Simulation summary

| compound | system | method | remark | result |
|---|---|---|---|---|
| amorphous In-Ga-Zn oxide (In:Ga:Zn = 2:3:1) | O atom (neighbours Ga at 1.82 Å (which has 4 O), Ga at 1.86 Å (4 O), Zn at 1.91 Å (3 O); 3.62 Å from the defect) at an O vacancy (charge 0; the missing O was bonded to 2 Ga and 1 Zn; nearest metals Ga at 0.9 Å, Ga at 2.0 Å, Zn at 2.2 Å, Zn at 2.9 Å and Ga at 3.2 Å) | HSE06 ΔSCF on r²SCAN geometries | not checked against measurements; a learned potential made the glass; includes a lasting rearrangement of the glass | core-level O 1s binding-energy shift (relative to its element's mean in the defect-free film) 0.78 eV |
| bare (111) surface of cubic bixbyite Y₂O₃ | O atom (bonded to Mo, and to Y of the surface) of intact adsorbed MoO2Cl2, areal coverage of 0.52 per square nanometer | PBEsol ΔSCF on r²SCAN+rVV10 geometries | not checked against measurements; partly dissociated, with a bond stretched by over 18%; at best metastable, as a reacted form is lower; less sure, as electrons probably drifted into a level that the hole pulls down | core-level O 1s binding-energy shift (relative to O bonded to Mo in gaseous MoO2Cl2) -2.55 eV |
| bare bixbyite In2O3(111) | O atom (bonded to H and C) of intact adsorbed HCOOH, coverage 0.56 per nm² | PBEsol ΔSCF on r²SCAN+rVV10 geometries | not checked against measurements; at best metastable, as a reacted form is lower; a bond of the surface opens | core-level O 1s binding-energy shift (relative to O bonded to H and C in gaseous HCOOH) -3.51 eV |
| amorphous InGaO_x (In/Ga = 1/1) | O atom (of a hydroxyl; neighbours Ga at 2.15 Å (which has 5 O), In at 2.16 Å (5 O), In at 2.35 Å (6 O); H at 0.979 Å; 0.98 Å from the defect) at interstitial H (charge +1; as a hydroxyl; nearest metals Ga at 2.5 Å, In at 2.6 Å, In at 2.9 Å, Ga at 3.1 Å and Ga at 3.2 Å) | HSE06 ΔSCF on r²SCAN geometries | a learned potential made the glass; without the cell's charged background, about 0.2 eV higher per unit of positive charge | core-level O 1s binding-energy shift (relative to its element's mean in the defect-free film) 1.35 eV |